InAs (space group F-43m) doped with 2.8×10²⁰ cm⁻³ Zn occupying 1.56% of the In sublattice, periodic array of neutral dopants, at the undoped r2SCAN+rVV10 lattice, no spin-orbit coupling by LAK on r2SCAN geometries (remark: the same calculation in HSE06 missed its lab check) → theoretical change in the band gap on doping (between the host-like band edges) -0.009 eV
isolated neutral He–Xe diatomic system, lowest electronic state found, head-on collision, by centre-of-mass energy by scalar-relativistic Hartree-Fock (remark: the same calculation in r2SCAN missed its lab check on noble gases' repulsion below 80 eV) → distance of closest approach (at 1 eV) 2.197 Å, distance of closest approach (at 3 eV) 1.842 Å, distance of closest approach (at 10 eV) 1.424 Å, distance of closest approach (at 30 eV) 1.038 Å, distance of closest approach (at 100 eV) 0.722 Å, distance of closest approach (at 300 eV) 0.4869 Å
monoclinic NaGe6As6 (space group C2/m), r2SCAN structure, axes b < c < a by HSE06 + Boltzmann transport with a constant relaxation time (remark: the same calculation in r2SCAN missed its lab check on Hall coefficients for a constant mean free path; a component's sign depends on the scattering that is assumed; so anisotropic that a polycrystal's value can lie far from the mean) → ordinary weak-field Hall coefficient at 295 K (negative if electron-like) (averaged over directions) -8.21 ×10⁻¹⁰ m³/C
(2×2) phase of fcc-site O on Ir(111) at 1/4 ML coverage, O atom (bonded to O, and to 2 Ir of the surface) of intact adsorbed O3, coverage 0.98 per nm² by PBEsol ΔSCF on r2SCAN+rVV10 geometries (remark: at best metastable, as a reacted form is lower) → core-level O 1s binding energy (from the Fermi level, calibrated to one measured line) 531.94 eV
SiH3 adsorbed on Ni/Si-terminated NiSi(111) precovered with 0.6 iPr-dad per nm², 1.54 nm² cell, iPr-dad: 1,4-diisopropyl-1,4-diazabutadiene by rev-vdW-DF2 (remark: this method missed its lab check on clean surfaces; the clean surface's cell may differ in width) → change in adsorption energy from the clean surface (positive if weaker) -0.04 eV
bcc W(110) with one surface W vacancy per cell, 114 Å² surface cell by DFT-r2SCAN (remark: not checked against measurements) → fraction of reflected electrons that keep their in-plane wavevector 0.63, fraction of electrons reflected into another band 0.21
O-site N in amorphous Ga-Zn mixed oxide ([Ga]:[Zn] = 1:1), at an O site originally bonded to Ga at 1.83 Å, Zn at 1.97 Å, Zn at 2.07 Å, Zn at 2.31 Å by DD-PBE0 (remark: a learned potential made the glass; not checked against measurements, and a related check on crystals missed; a single hole may be bound too weakly; one site in one model) → transition level below conduction band (+1/0) 2.01 eV, transition level below conduction band (0/-1) 1.68 eV, transition level above valence band (+1/0) 2.10 eV, transition level above valence band (0/-1) 2.43 eV
Ga dangling bond (backed by three N) with added Cl near the interface of Al2O3 on Al0.25Ga0.75N(0001), 0.8 Å into the Al0.25Ga0.75N from interface 1, the Ga face, (0001), of Al0.25Ga0.75N against Al2O3 by DFT-HSE06 (remark: one site in one model) → net spin moment (charge state 0) 0.00 μB, length of the Cl atom's shortest bond, to Ga (charge state 0) 2.175 Å, intrinsic atomic orbital (IAO) charge of the Cl atom (charge state 0) -0.19 e
cation-codoped polar orthorhombic ZrO2 containing In (3.12% of cation sites) and Ta (3.12% of cation sites), stress-free, one quasi-random Zr30InTaO64 cell, single domain, axis 1 the long one and 3 along the polarization as counted from fluorite by r2SCAN+rVV10 (remark: not checked against measurements) → elastic constant C11 367 GPa, elastic constant C22 385 GPa, elastic constant C33 372 GPa, elastic constant C23 126 GPa, elastic constant C13 107 GPa, elastic constant C12 143 GPa
antipolar orthorhombic (Pbca) Hf0.5Zr0.5O2 with Sc on 6.25% of cation sites, compensating vacancies on 1.56% and uncompensated vacancies on 3.12% of O sites, stress-free, one quasi-random Hf15Zr15Sc2O61 cell by r2SCAN+rVV10 → volume per cation site 33.15 Å³
indium zinc oxide (amorphous, 1 In per 1 Zn), O atom (bonded to 1 In and 3 Zn; 3.02 Å from the defect) at an O vacancy (charge 0; the missing O was bonded to 3 In and 1 Zn; nearest metals Zn at 1.8 Å, In at 2.0 Å, In at 2.5 Å, In at 2.7 Å and Zn at 2.8 Å) by DFT-r2SCAN (remark: such values missed their lab check; a learned potential made the glass) → quadrupole coupling C_Q of ¹⁷O 4.03 MHz, field-gradient asymmetry η 0.23
bare W(110) versus amorphous Si3N4 with 4.3 NH2 and 4.3 NH per nm², initial uptake of bis(diethylamino)silane after the inhibitor (dimethylamino)trimethylsilane (100 Pa; a full layer wherever it stays), precursor at 10 Pa by transition-state theory on optB88-vdW//r2SCAN+rVV10 (no better than guessing on published processes) (remark: r2SCAN+rVV10 missed its lab check on sticking probabilities; first steps on ideal surfaces, not a film's selectivity; one patch of a glass that a learned potential made; the slab has a lower form; this approach missed its lab check on selectivity; uptake on W(110) is rough) → log10 of the uptake rate on W(110) over that on Si3N4 (150 °C) 5.8, log10 of the uptake rate on W(110) over that on Si3N4 (250 °C) 4.8, log10 of the uptake rate on W(110) over that on Si3N4 (350 °C) 4.1
gas-phase reaction Pt(EtCp)Me3 → Pt(EtCp)Me2 + Me by a collision-limit estimate on CCSD(T)//PBE0-D3(BJ) (remark: not checked against measurements) → log10 of an upper bound on the high-pressure rate constant in s⁻¹ (200 °C) -5.7, log10 of an upper bound on the high-pressure rate constant in s⁻¹ (300 °C) -1.4, log10 of an upper bound on the high-pressure rate constant in s⁻¹ (400 °C) 1.6
gaseous PFBr⁺, singlet, cation of: bromofluorophosphorus by ωB97X-D3(BJ) → P-F distance 1.529 Å, P-Br distance 2.070 Å, Br-P-F angle 104 degrees
gas-phase dissociative ionization e⁻ + GaCl2(NEt2) → GaCl2 + NEt2⁺ (rearranged) + 2 e⁻ by r2SCAN-D4//ωB97X-D3(BJ) (remark: not checked against measurements) → thermochemical threshold energy at 0 K 8.13 eV
quartz (silicon(IV) oxide) (space group P3_221), oxygen self-interstitial paired with phosphorus substituting for silicon, in its lowest form at each charge by DFT-HSE06 (remark: not checked against measurements) → change in formation energy at a hydrostatic volume change of -1.5% (charge -1, Fermi level at the valence band top) 49 meV, change in formation energy at a hydrostatic volume change of +1.5% (charge -1, Fermi level at the valence band top) -43 meV, change in formation energy at -2% biaxial strain in the (001) plane (charge -1, Fermi level at the valence band top) 263 meV, change in formation energy at +2% biaxial strain in the (001) plane (charge -1, Fermi level at the valence band top) -224 meV, change in formation energy at -1% strain under uniaxial stress along [100] in the most favourable orientation (charge -1, Fermi level at the valence band top) 55 meV, change in formation energy at +1% strain under uniaxial stress along [100] in the most favourable orientation (charge -1, Fermi level at the valence band top) -72 meV